{"compound": "Ta5Ru6Cu intermetallic", "space_group": "Immm, no. 71", "system": "H_i^0 center, supercell size: 24 atoms, reference: pure elements", "method": "DFT-HSE06", "remark": "doubtful: it includes the strain energy of another functional's geometry", "formation enthalpy [eV]": 0.52}